First-principles data

| Crystal | Space group | Case | Functional | Remark | VBM depth below vacuum [eV] |
|---|---|---|---|---|---|
| nickel tungstate (NiWO4) | P2/c | (010) surface, 11.2 Å slab | r2SCAN | not the ground state | 7.83 |
| yttrium bromide (YBr3) | R-3 | ultrathin sheet, layer count 2 | HISS | - | 8.82 |